Computed values

Formula & Case & Theory & Remark & Result \\
\hline
amorphous silicon oxycarbide with 9% C and no H (modelled as Si42C10O64) & reaction Si-C + HF → Si-F + H-C of one molecule with one Si-C bond, at one 1.97 Å bond picked for a low transition state, with the attacked Si bonded to 2 O and 2 C, and the leaving C to 4 Si at angles of 84°, 104° and 129° to the bond & transition-state theory on r²SCAN+rVV10 & not checked against measurements; the glass is a bond-switching model; no tunnelling or back reaction & log10 of the prefactor in s⁻¹ (including the zero-point term, 25 °C) 13.8; log10 of the rate constant in s⁻¹ (once the molecule is beside the bond, 400 °C) 3.2; log10 of the rate per bond in s⁻¹ (in equilibrium with the gas at 1 bar, 400 °C) 0.3; log10 of the prefactor in s⁻¹ (including the zero-point term, 400 °C) 12.8; log10 of the rate constant in s⁻¹ (once the molecule is beside the bond, 900 °C) 7.0; log10 of the rate per bond in s⁻¹ (in equilibrium with the gas at 1 bar, 900 °C) 2.6 \\
Si$_{30}$C$_{10}$O$_{55}$H$_{30}$ supercell representing OSG (SiCOH) with 1 terminal methyl per 3 Si & reaction Si-O + NH3 → Si-NH2 + H-O of one molecule with one Si-O bond, representative scissile bond of 1.61 Å, attacked Si center 4-fold coordinated by O, departing O 2-fold by Si with a bond angle of 132° & transition-state theory on r²SCAN+rVV10 & not checked against measurements; the glass is a bond-switching model; no tunnelling or back reaction & log10 of the prefactor in s⁻¹ (including the zero-point term, 25 °C) 12.5; log10 of the rate constant in s⁻¹ (once the molecule is beside the bond, 400 °C) -3.3; log10 of the rate per bond in s⁻¹ (in equilibrium with the gas at 1 bar, 400 °C) -7.2; log10 of the prefactor in s⁻¹ (including the zero-point term, 400 °C) 11.6; log10 of the rate constant in s⁻¹ (once the molecule is beside the bond, 900 °C) 2.8; log10 of the rate per bond in s⁻¹ (in equilibrium with the gas at 1 bar, 900 °C) -1.8 \\
amorphous hydrogenated silicon nitride (SiN:H) with 20 atomic percent hydrogen (simulation cell Si$_{44}$N$_{62}$H$_{26}$) & reaction Si-H + HF → Si-F + H2 of one molecule with one Si-H bond, one bond (1.47 Å) selected as representative, nearest neighbors of the attacked Si: H 1.47 Å, N 1.72 Å, N 1.75 Å, N 1.85 Å, leaving H bonded to 1 Si & transition-state theory on r²SCAN+rVV10 & not checked against measurements; the glass is a bond-switching model; other bonds change too; no tunnelling or back reaction & log10 of the prefactor in s⁻¹ (including the zero-point term, 25 °C) 14.5; log10 of the rate constant in s⁻¹ (once the molecule is beside the bond, 400 °C) 3.5; log10 of the rate per bond in s⁻¹ (in equilibrium with the gas at 1 bar, 400 °C) -3.2; log10 of the prefactor in s⁻¹ (including the zero-point term, 400 °C) 13.8; log10 of the rate constant in s⁻¹ (once the molecule is beside the bond, 900 °C) 7.7; log10 of the rate per bond in s⁻¹ (in equilibrium with the gas at 1 bar, 900 °C) 0.7 \\
amorphous SiOCN with 11 at.% H (Si$_{40}$O$_{40}$N$_{18}$C$_{10}$H$_{14}$ model) & reaction Si-N + H2O → Si-OH + H-N of one molecule with one Si-N bond, Si–N scission at a site chosen as representative, 1.73 Å bond, target Si bound to 2 O, 1 N and 1 C, leaving-group N shared by 3 Si with its other bonds at 116° and 118° to the cleaved one & transition-state theory on r²SCAN+rVV10 & not checked against measurements; the glass is a bond-switching model; the attacked bond doesn't fully break; a higher saddle may lie on the way; no tunnelling or back reaction & log10 of the prefactor in s⁻¹ (including the zero-point term, 900 °C) 11.2 \\
amorphous SiO2 with one OH group to six Si (modelled as Si36O75H6) & reaction Si-O + H2O → Si-OH + H-O of one molecule with one Si-O bond, at one 1.62 Å bond picked as typical, with the attacked Si bonded to 4 O, and the leaving O to 2 Si at an angle of 142° to the bond & transition-state theory on r²SCAN+rVV10 & not checked against measurements; the glass is a bond-switching model; no tunnelling or back reaction & log10 of the prefactor in s⁻¹ (including the zero-point term, 25 °C) 13.8; log10 of the rate constant in s⁻¹ (once the molecule is beside the bond, 400 °C) -1.3; log10 of the rate per bond in s⁻¹ (in equilibrium with the gas at 1 bar, 400 °C) -3.7; log10 of the prefactor in s⁻¹ (including the zero-point term, 400 °C) 12.7; log10 of the rate constant in s⁻¹ (once the molecule is beside the bond, 900 °C) 4.3; log10 of the rate per bond in s⁻¹ (in equilibrium with the gas at 1 bar, 900 °C) 0.1 \\
amorphous HfAl2O5 & reaction Al-O + NH3 → Al-NH2 + H-O of one molecule with one Al-O bond, at one 1.82 Å bond picked as typical, with the attacked Al bonded to 5 O, and the leaving O to 3 Al at angles of 98° and 132° to the bond & transition-state theory on r²SCAN+rVV10 & not checked against measurements; a learned potential made the glass; other bonds change too; includes the molecule's move from another atom, where it may react more easily; the attacked bond doesn't fully break; no tunnelling or back reaction & log10 of the prefactor in s⁻¹ (including the zero-point term, 25 °C) 15.1; log10 of the prefactor in s⁻¹ (including the zero-point term, 400 °C) 13.9; log10 of the prefactor in s⁻¹ (including the zero-point term, 900 °C) 13.5 \\
amorphous AlN & reaction Al-N + H2 → Al-H + H-N of one molecule with one Al-N bond, at one 1.79 Å bond picked for a low product, with the attacked Al bonded to 4 N, and the leaving N to 3 Al at angles of 107° and 136° to the bond & transition-state theory on r²SCAN+rVV10 & not checked against measurements; a learned potential made the glass; the attacked bond doesn't fully break; no tunnelling or back reaction & log10 of the prefactor in s⁻¹ (including the zero-point term, 25 °C) 12.6; log10 of the prefactor in s⁻¹ (including the zero-point term, 400 °C) 12.8; log10 of the prefactor in s⁻¹ (including the zero-point term, 900 °C) 12.8 \\
Si$_{40}$C$_{44}$H$_{60}$ model of a-SiC:H at 42 at% H & reaction Si-Si + HCl → Si-Cl + H-Si of one molecule with one Si-Si bond, at one 2.49 Å bond picked for a low product, with the attacked Si bonded to 1 H, 2 C and 1 Si, and the leaving Si to 3 C and 1 Si at angles of 98°, 107° and 135° to the bond & transition-state theory on r²SCAN+rVV10 & not checked against measurements; the glass is a bond-switching model; the highest of 3 saddles; no tunnelling or back reaction & log10 of the prefactor in s⁻¹ (including the zero-point term, 900 °C) 13.2 \\
glassy CaMgSi$_2$O$_6$ & reaction Ca-O + H2O → Ca-OH + H-O of one molecule with one Ca-O bond, attack at the Ca of one CaO6 unit, on a typical 2.27 Å bond whose leaving O is linked to 1 Si and 2 Ca at 117° and 135° to it & transition-state theory on r²SCAN+rVV10 & not checked against measurements; a learned potential made the glass; other bonds change too; includes the molecule's move from another atom, where it may react more easily; the attacked bond doesn't fully break; no tunnelling or back reaction & log10 of the prefactor in s⁻¹ (including the zero-point term, 25 °C) 13.5; log10 of the prefactor in s⁻¹ (including the zero-point term, 400 °C) 13.4; log10 of the prefactor in s⁻¹ (including the zero-point term, 900 °C) 13.5 \\
amorphous hydrogenated silicon carbonitride (a-SiCN:H) containing 39 at.% hydrogen (Si$_{36}$N$_{22}$C$_{28}$H$_{54}$ model) & reaction Si-H + HCl → Si-Cl + H2 of one molecule with one Si-H bond, for one reaction site picked to give a low-energy transition state, where H bonded to 1 Si is displaced from Si bonded to 1 H, 1 N and 2 C, breaking a 1.49 Å bond & transition-state theory on r²SCAN+rVV10 & not checked against measurements; the glass is a bond-switching model; no tunnelling or back reaction & log10 of the prefactor in s⁻¹ (including the zero-point term, 900 °C) 12.8 \\
glassy SiO$_2$ & reaction Si-O + H2S → Si-SH + H-O of one molecule with one Si-O bond, representative scissile bond of 1.62 Å, attacked Si center 4-fold coordinated by O, departing O 2-fold by Si with a bond angle of 128° & transition-state theory on r²SCAN+rVV10 & not checked against measurements; a learned potential made the glass; no tunnelling or back reaction & log10 of the prefactor in s⁻¹ (including the zero-point term, 25 °C) 14.1; log10 of the rate constant in s⁻¹ (once the molecule is beside the bond, 400 °C) 2.4; log10 of the rate per bond in s⁻¹ (in equilibrium with the gas at 1 bar, 400 °C) -9.8; log10 of the prefactor in s⁻¹ (including the zero-point term, 400 °C) 13.3; log10 of the rate constant in s⁻¹ (once the molecule is beside the bond, 900 °C) 6.8; log10 of the rate per bond in s⁻¹ (in equilibrium with the gas at 1 bar, 900 °C) -3.4 \\
carbon-doped oxide (SiCOH) with two CH3 for every three Si (amorphous Si$_{27}$C$_{18}$O$_{45}$H$_{54}$ model) & reaction Si-CH3 + H2 → Si-H + CH4 of one molecule with one Si-CH3 bond, 1.83 Å bond selected for a low-energy activated complex, first shell of 3 O and 1 C for the attacked Si, 3 H and 1 Si for the leaving C, Si–C–neighbor angles 110°, 111°, 113° & transition-state theory on r²SCAN+rVV10 & not checked against measurements; the glass is a bond-switching model; other bonds change too; no tunnelling or back reaction & log10 of the prefactor in s⁻¹ (including the zero-point term, 900 °C) 10.1 \\